Relaxed structures from a DFT study of Ge on Zn's site in MgZn3Se4 (P-43m)

They can include metastable forms and reference structures, such as a clean host or a free molecule. Learned potentials proposed many of the starting structures, and made any amorphous part.

A periodic cell (1 Ge, 6 Mg, 24 Se and 17 Zn atoms, charge +1, net moment 1 μB), relaxed in HSE06 with forces of up to 0.10 eV/Å left:
48
Lattice="-5.7376 -5.7376 5.7376 -5.7376 5.7376 5.7376 -5.7376 0 -11.4751" pbc="T T T"
Se -7.241 1.426 -7.179
Zn -8.567 -2.839 -5.776
Mg -5.704 -0.028 -5.714
Zn -8.638 2.901 -5.712
Se -9.964 -4.315 -4.309
Se -7.198 -1.476 -4.269
Se -10.013 1.462 -4.273
Ge -11.471 -2.873 -2.876
Zn -8.563 0.032 -2.904
Zn -2.868 -0.021 -2.872
Zn -11.471 2.872 -2.874
Zn -5.727 2.859 -2.864
Se -7.196 -4.273 -1.469
Se -4.27 -1.468 -1.465
Se -12.931 1.46 -1.476
Se -7.199 1.468 -1.467
Se -10.009 4.262 -1.47
Se -9.965 -1.44 -1.438
Zn -8.565 -2.912 0.04
Mg -11.49 0.024 0.026
Mg -5.739 -0.008 -0.008
Zn -8.603 2.862 0.003
Se -10.007 -4.278 1.47
Se -12.932 -1.478 1.462
Se -7.2 -1.462 1.468
Se -10.004 1.465 1.466
Se -4.277 1.462 1.462
Se -7.205 4.268 1.46
Zn -2.907 -0.046 2.818
Zn -5.746 -2.876 2.857
Zn -14.302 -0.045 2.909
Zn -8.607 -0.006 2.866
Zn -11.457 2.863 2.875
Zn -5.754 2.861 2.856
Se -7.203 -4.275 4.262
Se -10.015 -1.462 4.265
Se -4.277 -1.478 4.269
Se -7.207 1.464 4.266
Se -4.274 4.262 4.261
Zn -8.647 -2.912 5.689
Mg -11.475 -0.007 5.742
Mg -5.719 0.023 5.704
Zn -8.607 2.863 5.727
Mg -5.768 5.71 5.706
Se -7.245 -1.441 7.167
Se -10.012 1.47 7.197
Se -7.2 4.261 7.199
Zn -8.647 0.032 8.631

A periodic cell (1 Ge, 6 Mg, 24 Se and 17 Zn atoms), relaxed in HSE06:
48
Lattice="-5.7376 -5.7376 5.7376 -5.7376 5.7376 5.7376 -5.7376 0 -11.4751" pbc="T T T"
Se -10.035 -1.506 -7.172
Se -7.326 1.331 -7.103
Zn -8.564 -2.88 -5.755
Mg -5.731 -0.039 -5.706
Zn -8.653 2.858 -5.721
Se -9.903 -4.395 -4.366
Se -7.204 -1.485 -4.247
Se -10.03 1.458 -4.247
Ge -11.478 -2.857 -2.858
Zn -8.556 0.043 -2.866
Zn -2.871 -0.015 -2.871
Zn -11.478 2.875 -2.868
Zn -5.737 -2.868 -2.838
Se -7.205 -4.281 -1.459
Se -4.274 -1.457 -1.455
Se -12.925 1.456 -1.49
Se -7.167 1.504 -1.469
Se -10.005 4.272 -1.47
Se -9.87 -1.341 -1.336
Zn -8.551 -2.868 0.044
Mg -11.473 0.04 0.033
Mg -5.748 0.003 0
Zn -8.603 2.873 -0.006
Se -12.922 -1.5 1.434
Se -9.992 -4.283 1.452
Se -1.473 -1.467 1.47
Se -7.179 -1.448 1.505
Se -10.006 1.501 1.483
Se -4.274 1.456 1.458
Se -7.203 4.279 1.455
Zn -11.451 -2.87 2.835
Zn -5.739 2.869 2.84
Zn -5.762 -2.876 2.897
Zn -14.292 -0.055 2.87
Zn -2.93 -0.06 2.865
Zn -8.605 0.02 2.867
Se -10.033 -1.445 4.231
Se -4.275 4.256 4.249
Se -7.224 -4.285 4.28
Se -7.205 1.498 4.256
Zn -8.665 -2.872 5.688
Mg -11.47 0.002 5.736
Mg -5.742 0.034 5.709
Zn -8.609 2.873 5.74
Mg -5.75 5.702 5.708
Se -7.339 -1.357 7.08
Se -10.043 1.499 7.203
Zn -8.656 0.037 8.601

A periodic cell (1 Ge, 6 Mg, 24 Se and 17 Zn atoms, charge -1, net moment 1 μB), relaxed in HSE06:
48
Lattice="-5.7376 -5.7376 5.7376 -5.7376 5.7376 5.7376 -5.7376 0 -11.4751" pbc="T T T"
Se -7.212 -1.482 -9.976
Se -10.052 -1.517 -7.134
Se -7.362 1.33 -7.039
Zn -8.483 -2.847 -5.738
Mg -5.675 0 -5.734
Mg -11.464 0.052 -5.724
Zn -8.656 2.919 -5.7
Mg -11.516 -5.621 -5.603
Se -9.658 -4.454 -4.374
Se -7.135 -1.435 -4.249
Se -9.982 1.462 -4.236
Ge -11.976 -3.407 -3.471
Zn -2.841 -0.012 -2.884
Zn -5.685 2.814 -2.914
Zn -11.44 2.868 -2.876
Zn -8.61 -0.051 -2.796
Zn -14.43 0.09 -2.774
Se -10.027 -1.551 -1.563
Se -4.247 -1.457 -1.461
Se -12.866 1.472 -1.471
Se -7.16 1.467 -1.478
Se -9.955 4.278 -1.476
Se -7.132 -4.268 -1.421
Zn -8.607 -2.783 -0.068
Mg -11.37 -0.063 -0.079
Mg -5.717 0.011 0.005
Zn -8.576 2.854 -0.012
Se -9.928 -4.276 1.427
Se -12.832 -1.52 1.423
Se -10.002 1.469 1.443
Se -7.174 4.274 1.444
Se -7.198 -1.432 1.467
Se -4.265 1.463 1.49
Zn -5.789 -2.842 2.888
Zn -14.148 -0.077 2.905
Zn -2.919 -0.062 2.916
Zn -8.607 0.016 2.865
Zn -11.451 2.86 2.87
Zn -5.717 2.893 2.874
Se -10.027 -1.469 4.225
Se -7.222 -4.269 4.269
Se -7.192 1.49 4.257
Se -4.347 4.322 4.33
Zn -8.622 -2.859 5.733
Zn -8.588 2.863 5.75
Mg -11.412 -0.002 5.756
Se -7.438 -1.208 7.074
Se -10.046 1.533 7.234

A periodic cell (1 Ge, 6 Mg, 24 Se and 17 Zn atoms, charge -2), relaxed in HSE06 with forces of up to 0.12 eV/Å left:
48
Lattice="-5.7376 -5.7376 5.7376 -5.7376 5.7376 5.7376 -5.7376 0 -11.4751" pbc="T T T"
Se -7.252 -1.469 -9.956
Se -7.36 1.349 -7.163
Se -10.129 -1.557 -7.015
Mg -5.708 0.016 -5.809
Zn -8.672 2.884 -5.769
Zn -8.538 -2.895 -5.67
Mg -11.565 -5.597 -5.62
Se -9.766 -4.452 -4.301
Se -7.144 -1.422 -4.279
Se -10.001 1.456 -4.254
Ge -11.902 -3.04 -3.396
Zn -2.866 -0.051 -2.989
Zn -11.462 2.866 -2.89
Zn -8.561 0.005 -2.814
Se -7.104 1.533 -1.55
Se -4.25 -1.452 -1.496
Se -9.882 -1.446 -1.454
Se -9.957 4.273 -1.506
Se -12.888 1.488 -1.444
Mg -11.364 -0.031 -0.061
Mg -5.737 0.015 -0.056
Zn -8.543 2.859 -0.061
Zn -8.525 -2.802 -0.027
Se -9.959 -4.28 1.361
Se -12.876 -1.519 1.355
Se -9.99 1.524 1.413
Se -7.132 4.281 1.367
Se -7.184 -1.386 1.476
Se -4.355 1.355 1.555
Zn -11.356 -2.8 2.776
Zn -5.838 -2.812 2.917
Zn -14.147 -0.075 2.885
Zn -8.68 0.012 2.874
Zn -11.458 2.871 2.851
Zn -5.729 2.92 2.872
Zn -3.032 -0.142 2.992
Se -7.261 -4.344 4.155
Se -9.931 -1.536 4.208
Se -7.218 1.52 4.232
Se -12.838 1.451 4.304
Se -4.362 4.342 4.334
Mg -11.276 -0.044 5.68
Mg -5.847 0.055 5.811
Zn -8.608 2.861 5.752
Zn -7.919 -3.601 6.439
Se -7.78 -1.071 6.854
Se -10.101 1.594 7.244
Zn -8.703 0.128 8.691

A periodic cell (1 Ge, 6 Mg, 24 Se and 17 Zn atoms, charge -4), relaxed in HSE06:
48
Lattice="-5.7376 -5.7376 5.7376 -5.7376 5.7376 5.7376 -5.7376 0 -11.4751" pbc="T T T"
Se -10.097 -1.58 -7.112
Se -7.649 1.105 -7.063
Mg -5.737 0.201 -5.834
Zn -8.586 -2.926 -5.668
Mg -11.378 5.635 -5.709
Mg -11.455 0.013 -5.636
Se -9.995 1.617 -4.384
Se -9.925 -4.414 -4.336
Se -7.18 -1.401 -4.304
Se -4.264 1.358 -4.071
Zn -8.59 0.23 -3.024
Zn -5.844 -2.847 -2.856
Zn -11.436 2.783 -2.863
Zn -2.901 -0.091 -2.716
Ge -11.105 -2.457 -2.15
Se -15.678 -1.489 -1.521
Se -12.953 1.462 -1.482
Se -7.118 1.629 -1.461
Se -7.263 -4.273 -1.423
Se -4.385 -1.502 -1.358
Se -10.048 4.282 -1.429
Se -9.293 -0.862 -1.023
Zn -13.26 -2.241 -0.914
Zn -9.487 -3.428 -0.615
Mg -11.489 -0.146 -0.093
Mg -6.001 -0.083 0.044
Zn -8.677 2.842 0.016
Se -4.382 1.382 1.382
Se -12.907 -1.489 1.544
Se -10.099 1.488 1.513
Se -7.243 4.249 1.524
Se -7.309 -1.547 1.591
Zn -3.047 -0.16 2.799
Zn -11.378 -2.771 2.88
Zn -14.318 -0.045 2.85
Zn -8.579 0.051 2.869
Zn -5.677 2.85 2.869
Zn -5.882 -2.854 2.991
Se -10.017 -1.359 4.324
Se -7.18 1.506 4.305
Se -7.236 -4.367 4.405
Zn -8.674 -2.852 5.758
Mg -11.563 0.022 5.787
Zn -8.647 2.835 5.765
Se -7.344 -1.399 7.095
Se -10.136 1.535 7.233
Se -7.225 4.216 7.194
Zn -8.654 0.038 8.512

A periodic cell (1 Ge, 6 Mg, 24 Se and 17 Zn atoms, charge -3, net moment 1 μB), relaxed in HSE06:
48
Lattice="-5.7376 -5.7376 5.7376 -5.7376 5.7376 5.7376 -5.7376 0 -11.4751" pbc="T T T"
Se -7.204 -1.426 -9.962
Zn -8.652 -0.061 -8.441
Se -7.268 1.448 -7.164
Se -10.059 -1.488 -7.064
Mg -5.79 -0.01 -5.807
Zn -8.717 2.774 -5.776
Zn -8.561 -2.897 -5.701
Mg -11.566 -5.478 -5.594
Mg -11.681 -0.281 -5.445
Se -10.085 1.384 -4.251
Se -9.768 -4.369 -4.221
Se -7.162 -1.474 -4.239
Ge -11.712 -2.613 -3.938
Zn -2.808 -0.065 -3.021
Zn -11.457 2.867 -2.897
Zn -8.649 -0.06 -2.813
Se -7.136 1.469 -1.575
Se -4.2 -1.478 -1.523
Se -12.887 1.459 -1.453
Se -9.966 4.266 -1.485
Se -9.926 -1.558 -1.443
Mg -5.674 0.016 -0.08
Zn -8.514 2.86 -0.075
Zn -8.484 -2.867 -0.04
Mg -11.379 -0.088 -0.049
Se -9.952 -4.346 1.321
Se -12.983 -1.512 1.343
Se -7.188 -1.355 1.424
Se -9.988 1.524 1.384
Se -7.066 4.242 1.363
Se -4.323 1.351 1.574
Zn -11.45 -2.883 2.643
Zn -8.651 0.045 2.846
Zn -11.459 2.826 2.883
Zn -5.734 2.869 2.936
Zn -5.871 -2.713 2.965
Zn -14.141 -0.042 2.953
Se -10.012 -1.567 3.98
Se -7.29 -4.313 4.146
Se -7.169 1.431 4.315
Se -12.722 1.358 4.393
Se -4.413 4.336 4.413
Mg -10.986 -0.155 5.798
Zn -8.559 2.862 5.769
Zn -7.967 -3.44 6.451
Se -8.326 -0.968 6.702
Se -10.121 1.733 7.308
Zn -8.794 0.134 8.753

A periodic cell (1 Ge, 6 Mg, 24 Se and 17 Zn atoms, charge +2), relaxed in DD-RSH-CAM with forces of up to 0.14 eV/Å left:
48
Lattice="-5.7376 -5.7376 5.7376 -5.7376 5.7376 5.7376 -5.7376 0 -11.4751" pbc="T T T"
Se -7.144 1.524 -7.257
Zn -8.577 -2.777 -5.787
Mg -11.434 0.02 -5.774
Mg -5.68 -0.008 -5.715
Zn -8.639 2.959 -5.692
Se -7.185 -1.452 -4.29
Se -10.009 1.465 -4.3
Se -12.922 4.256 -4.286
Se -10.069 -4.213 -4.216
Se -12.882 -1.508 -4.221
Ge -11.479 -2.862 -2.87
Zn -8.559 0.048 -2.939
Zn -2.87 -0.02 -2.869
Zn -11.476 2.861 -2.87
Zn -14.394 0.049 -2.798
Zn -5.746 2.867 -2.818
Se -7.179 -4.26 -1.466
Se -10.073 -1.511 -1.517
Se -4.277 -1.464 -1.459
Se -10.033 4.257 -1.451
Se -7.223 1.439 -1.444
Se -12.942 1.465 -1.437
Mg -11.52 0.02 0.039
Mg -5.736 -0.012 -0.01
Mg -0.061 -0.006 -0.019
Zn -8.605 2.86 0.021
Zn -8.57 -2.956 0.056
Se -7.212 -1.46 1.432
Se -10.008 1.43 1.448
Se -10.037 -4.268 1.494
Se -12.947 -1.44 1.493
Se -4.3 1.477 1.465
Se -7.2 4.272 1.461
Zn -5.73 -2.871 2.817
Zn -2.897 -0.03 2.76
Zn -8.608 -0.018 2.868
Zn -11.436 2.863 2.857
Zn -5.778 2.862 2.881
Zn -14.318 -0.033 2.976
Se -7.178 -4.269 4.243
Se -4.27 -1.436 4.243
Se -10.003 -1.459 4.308
Se -7.207 1.428 4.289
Se -4.295 4.288 4.291
Zn -8.646 -2.958 5.679
Mg -11.482 -0.012 5.749
Zn -8.61 2.859 5.715
Se -9.993 1.438 7.181

A periodic cell (1 Ge, 6 Mg, 24 Se and 17 Zn atoms, charge +1, net moment 1 μB), relaxed in DD-RSH-CAM:
48
Lattice="-5.7376 -5.7376 5.7376 -5.7376 5.7376 5.7376 -5.7376 0 -11.4751" pbc="T T T"
Se -7.234 1.419 -7.172
Zn -8.568 -2.837 -5.777
Mg -5.701 -0.028 -5.713
Zn -8.638 2.904 -5.71
Se -9.972 -4.321 -4.314
Se -7.19 -1.47 -4.278
Se -10.018 1.454 -4.281
Ge -11.472 -2.875 -2.874
Zn -8.561 0.033 -2.906
Zn -2.868 -0.019 -2.872
Zn -11.471 2.87 -2.874
Zn -5.729 2.86 -2.859
Se -7.187 -4.278 -1.465
Se -4.275 -1.461 -1.459
Se -12.925 1.453 -1.468
Se -7.195 1.459 -1.458
Se -10.015 4.264 -1.462
Se -9.973 -1.435 -1.432
Zn -8.564 -2.914 0.04
Mg -11.491 0.023 0.028
Mg -5.738 -0.008 -0.008
Zn -8.601 2.863 0.004
Se -10.015 -4.281 1.467
Se -12.926 -1.471 1.459
Se -7.195 -1.455 1.459
Se -10.008 1.457 1.458
Se -4.286 1.458 1.457
Se -7.199 4.275 1.454
Zn -2.906 -0.043 2.815
Zn -5.743 -2.875 2.852
Zn -14.302 -0.044 2.913
Zn -8.607 -0.005 2.866
Zn -11.453 2.863 2.873
Zn -5.757 2.861 2.858
Se -7.196 -4.281 4.263
Se -10.018 -1.454 4.274
Se -4.282 -1.47 4.271
Se -7.203 1.456 4.273
Se -4.282 4.268 4.268
Zn -8.647 -2.915 5.689
Mg -11.475 -0.007 5.742
Mg -5.719 0.022 5.703
Zn -8.609 2.863 5.726
Mg -5.771 5.709 5.705
Se -7.238 -1.436 7.162
Se -10.016 1.461 7.188
Se -7.194 4.264 7.192
Zn -8.648 0.035 8.634

A periodic cell (1 Ge, 6 Mg, 24 Se and 17 Zn atoms), relaxed in DD-RSH-CAM with forces of up to 0.11 eV/Å left:
48
Lattice="-5.7376 -5.7376 5.7376 -5.7376 5.7376 5.7376 -5.7376 0 -11.4751" pbc="T T T"
Se -10.041 -1.499 -7.165
Se -7.307 1.334 -7.107
Zn -8.567 -2.88 -5.752
Mg -5.732 -0.038 -5.708
Zn -8.65 2.858 -5.724
Se -9.922 -4.391 -4.362
Se -7.198 -1.48 -4.252
Se -10.036 1.452 -4.254
Ge -11.478 -2.859 -2.857
Zn -8.559 0.042 -2.867
Zn -2.871 -0.014 -2.872
Zn -11.478 2.876 -2.868
Zn -5.737 -2.868 -2.837
Se -7.201 -4.287 -1.454
Se -12.92 1.451 -1.482
Se -7.162 1.497 -1.464
Se -10.012 4.278 -1.464
Se -4.279 -1.451 -1.448
Se -9.888 -1.345 -1.341
Zn -8.555 -2.867 0.041
Mg -11.473 0.038 0.031
Mg -5.748 0.004 0
Zn -8.604 2.872 -0.007
Se -9.999 -4.29 1.445
Se -12.917 -1.493 1.427
Se -7.197 4.285 1.448
Se -1.466 -1.461 1.464
Se -7.174 -1.443 1.498
Se -10.014 1.495 1.478
Se -4.278 1.45 1.453
Zn -11.451 -2.87 2.835
Zn -5.739 2.869 2.839
Zn -5.762 -2.877 2.897
Zn -14.296 -0.051 2.869
Zn -2.926 -0.057 2.866
Zn -8.605 0.022 2.867
Se -10.038 -1.439 4.238
Se -7.217 -4.292 4.287
Se -7.198 1.492 4.262
Se -4.281 4.261 4.255
Zn -8.661 -2.872 5.691
Mg -11.47 0.003 5.736
Mg -5.742 0.032 5.712
Zn -8.608 2.872 5.741
Mg -5.749 5.703 5.71
Se -7.32 -1.361 7.085
Se -10.048 1.492 7.197
Zn -8.652 0.036 8.601

A periodic cell (1 Ge, 6 Mg, 24 Se and 17 Zn atoms, charge -1, net moment 1 μB), relaxed in DD-RSH-CAM:
48
Lattice="-5.7376 -5.7376 5.7376 -5.7376 5.7376 5.7376 -5.7376 0 -11.4751" pbc="T T T"
Zn -8.651 -0.055 -8.559
Se -10.058 -1.508 -7.129
Se -7.341 1.336 -7.039
Zn -8.487 -2.842 -5.735
Mg -5.674 0.002 -5.735
Mg -11.462 0.053 -5.721
Zn -8.651 2.922 -5.705
Mg -11.519 -5.622 -5.603
Se -9.676 -4.449 -4.37
Se -7.127 -1.428 -4.252
Se -9.983 1.458 -4.244
Se -12.943 4.259 -4.244
Ge -11.978 -3.409 -3.47
Zn -2.84 -0.013 -2.884
Zn -5.684 2.813 -2.915
Zn -11.439 2.866 -2.877
Zn -8.617 -0.055 -2.797
Zn -14.426 0.091 -2.769
Se -10.053 -1.56 -1.575
Se -4.253 -1.452 -1.454
Se -12.858 1.469 -1.46
Se -7.158 1.459 -1.475
Se -9.963 4.284 -1.47
Se -7.128 -4.272 -1.413
Zn -8.615 -2.781 -0.075
Mg -11.369 -0.067 -0.084
Mg -5.719 0.011 0.004
Zn -8.578 2.853 -0.013
Se -9.93 -4.282 1.421
Se -12.825 -1.511 1.418
Se -10.01 1.461 1.436
Se -7.168 4.278 1.436
Se -7.196 -1.428 1.458
Se -4.271 1.455 1.484
Zn -5.79 -2.841 2.887
Zn -14.151 -0.073 2.908
Zn -8.607 0.017 2.866
Zn -11.451 2.859 2.87
Zn -5.716 2.893 2.873
Se -10.031 -1.468 4.234
Se -7.216 -4.276 4.273
Se -7.183 1.483 4.26
Se -4.356 4.328 4.337
Zn -8.616 -2.86 5.739
Zn -8.587 2.86 5.75
Mg -11.41 -0.002 5.757
Se -7.419 -1.208 7.081
Se -10.05 1.525 7.23

A periodic cell (1 Ge, 6 Mg, 24 Se and 17 Zn atoms, charge -2), relaxed in DD-RSH-CAM:
48
Lattice="-5.7376 -5.7376 5.7376 -5.7376 5.7376 5.7376 -5.7376 0 -11.4751" pbc="T T T"
Se -7.339 1.353 -7.167
Se -10.127 -1.547 -7.014
Mg -5.709 0.02 -5.809
Zn -8.655 2.886 -5.767
Zn -8.54 -2.891 -5.664
Mg -11.561 -5.599 -5.617
Se -9.769 -4.459 -4.294
Se -7.137 -1.413 -4.284
Se -10.006 1.455 -4.268
Ge -11.902 -3.062 -3.414
Zn -2.872 -0.055 -2.99
Zn -11.463 2.866 -2.892
Zn -8.57 0.005 -2.822
Se -4.255 -1.452 -1.489
Se -7.112 1.519 -1.54
Se -9.966 4.274 -1.496
Se -9.888 -1.445 -1.449
Se -12.885 1.486 -1.436
Mg -11.363 -0.027 -0.063
Mg -5.74 0.013 -0.059
Zn -8.549 2.852 -0.054
Zn -8.523 -2.813 -0.031
Se -9.964 -4.287 1.357
Se -12.859 -1.505 1.357
Se -9.992 1.506 1.42
Se -7.134 4.286 1.359
Se -1.508 -1.468 1.509
Se -7.186 -1.379 1.461
Se -4.368 1.354 1.548
Zn -11.357 -2.812 2.784
Zn -11.457 2.871 2.849
Zn -5.845 -2.802 2.919
Zn -14.145 -0.08 2.897
Zn -8.669 0.007 2.888
Zn -5.727 2.93 2.865
Zn -3.021 -0.132 2.984
Se -7.248 -4.361 4.154
Se -9.935 -1.545 4.221
Se -7.207 1.528 4.233
Se -12.82 1.439 4.309
Se -4.364 4.343 4.347
Mg -11.272 -0.048 5.687
Mg -5.847 0.058 5.806
Zn -8.61 2.856 5.755
Zn -7.956 -3.566 6.402
Se -7.774 -1.055 6.855
Se -10.114 1.596 7.245
Zn -8.712 0.133 8.699

A periodic cell (1 Ge, 6 Mg, 24 Se and 17 Zn atoms, charge -4), relaxed in DD-RSH-CAM:
48
Lattice="-5.7376 -5.7376 5.7376 -5.7376 5.7376 5.7376 -5.7376 0 -11.4751" pbc="T T T"
Se -10.019 -1.554 -7.096
Se -7.651 1.104 -6.914
Mg -11.382 5.593 -5.789
Mg -5.907 -0.06 -5.662
Mg -11.456 0.024 -5.661
Zn -8.633 -3.017 -5.65
Se -10.12 -4.379 -4.31
Se -10.011 1.558 -4.303
Se -7.33 -1.537 -4.164
Se -4.367 1.402 -4.242
Zn -9.348 -0.413 -3.079
Zn -11.465 2.797 -2.863
Zn -2.945 -0.027 -2.848
Zn -5.857 -2.854 -2.744
Ge -10.87 -2.171 -2.206
Se -15.592 -1.492 -1.537
Se -12.949 1.425 -1.47
Se -7.149 1.655 -1.536
Se -7.281 -4.376 -1.436
Se -4.393 -1.404 -1.368
Se -10.086 4.3 -1.41
Zn -13.08 -2.26 -1
Zn -9.387 -3.295 -0.641
Se -9.097 -0.763 -0.636
Mg -11.372 0.027 -0.007
Mg -6.075 -0.009 0.005
Zn -8.603 2.869 -0.03
Se -12.915 -1.412 1.403
Se -4.373 1.388 1.368
Se -7.209 4.276 1.523
Se -10.044 1.613 1.59
Se -7.139 -1.516 1.702
Zn -11.453 -2.732 2.845
Zn -2.986 -0.072 2.814
Zn -14.424 -0.046 2.772
Zn -8.537 0.071 2.869
Zn -5.632 2.871 2.869
Zn -5.751 -2.903 3.04
Se -7.241 -4.404 4.336
Se -10.013 -1.352 4.268
Se -7.16 1.546 4.314
Zn -8.683 -2.88 5.691
Zn -8.65 2.909 5.739
Mg -11.52 -0.002 5.778
Se -7.282 -1.506 7.046
Se -10.07 1.508 7.196
Se -7.215 4.255 7.19
Zn -8.569 -0.009 8.444

A periodic cell (1 Ge, 6 Mg, 24 Se and 17 Zn atoms, charge -3, net moment 1 μB), relaxed in DD-RSH-CAM:
48
Lattice="-5.7376 -5.7376 5.7376 -5.7376 5.7376 5.7376 -5.7376 0 -11.4751" pbc="T T T"
Se -7.196 -1.414 -9.972
Zn -8.645 -0.049 -8.447
Se -7.244 1.456 -7.172
Se -10.06 -1.474 -7.063
Se -10.156 4.345 -7.051
Mg -5.792 -0.009 -5.81
Zn -8.708 2.776 -5.78
Zn -8.567 -2.892 -5.696
Mg -11.555 -5.475 -5.589
Mg -11.677 -0.286 -5.439
Se -10.091 1.381 -4.263
Se -9.777 -4.364 -4.206
Se -7.155 -1.467 -4.244
Ge -11.709 -2.615 -3.944
Zn -2.81 -0.072 -3.023
Zn -11.457 2.872 -2.9
Zn -8.664 -0.069 -2.82
Se -7.138 1.454 -1.573
Se -4.205 -1.478 -1.516
Se -9.973 4.27 -1.475
Se -9.946 -1.569 -1.442
Se -12.878 1.457 -1.443
Mg -11.379 -0.09 -0.053
Mg -5.675 0.014 -0.086
Zn -8.512 2.855 -0.074
Zn -8.485 -2.875 -0.043
Se -9.958 -4.359 1.315
Se -12.976 -1.499 1.34
Se -7.187 -1.345 1.41
Se -9.994 1.512 1.381
Se -7.055 4.248 1.352
Se -4.339 1.348 1.564
Zn -11.454 -2.892 2.642
Zn -8.647 0.043 2.855
Zn -11.461 2.822 2.883
Zn -5.734 2.873 2.937
Zn -5.88 -2.703 2.969
Zn -14.139 -0.04 2.964
Se -10.012 -1.578 3.991
Se -7.281 -4.327 4.15
Se -7.158 1.422 4.326
Se -12.704 1.345 4.408
Mg -10.971 -0.159 5.803
Zn -8.557 2.858 5.773
Zn -7.995 -3.425 6.424
Se -8.322 -0.955 6.699
Se -10.132 1.734 7.308
Zn -8.796 0.141 8.76

A periodic cell (6 Mg, 24 Se and 18 Zn atoms), relaxed in DD-RSH-CAM with forces of up to 0.12 eV/Å left:
48
Lattice="-5.7376 -5.7376 5.7376 -5.7376 5.7376 5.7376 -5.7376 0 -11.4751" pbc="T T T"
Se -7.184 -1.448 -9.979
Zn -8.597 0.012 -8.574
Se -10.006 -1.437 -7.166
Se -7.187 1.474 -7.166
Mg -11.47 -5.721 -5.702
Zn -8.586 -2.84 -5.706
Mg -11.455 0.024 -5.697
Mg -5.717 0.015 -5.711
Zn -8.591 2.887 -5.704
Se -10.004 -4.259 -4.248
Se -12.931 -1.432 -4.25
Se -7.175 -1.435 -4.241
Se -9.989 1.476 -4.238
Zn -11.494 -2.868 -2.865
Zn -5.715 -2.843 -2.839
Zn -14.339 0.029 -2.823
Zn -8.577 0.026 -2.811
Zn -2.849 0.023 -2.836
Zn -11.455 2.885 -2.839
Se -10.018 -1.448 -1.455
Se -7.18 -4.256 -1.437
Se -15.744 -1.44 -1.42
Se -4.258 -1.438 -1.426
Se -12.916 1.48 -1.42
Se -7.165 1.492 -1.42
Se -9.994 4.298 -1.429
Zn -8.608 -2.861 0.011
Mg -11.448 0.028 0.035
Mg -5.725 0.011 0.041
Zn -8.579 2.898 0.032
Se -10 -4.261 1.486
Se -7.19 -1.451 1.482
Se -12.912 -1.435 1.483
Se -9.985 1.484 1.492
Se -4.263 1.478 1.495
Se -7.175 4.305 1.493
Zn -5.733 -2.85 2.899
Zn -11.456 -2.848 2.887
Zn -14.328 0.015 2.896
Zn -8.578 0.012 2.894
Zn -5.724 2.886 2.899
Se -7.185 -4.254 4.318
Se -10 -1.436 4.308
Se -7.176 1.477 4.31
Zn -8.607 -2.845 5.764
Mg -11.455 0.029 5.766
Zn -8.589 2.883 5.767
Se -10.001 1.483 7.234
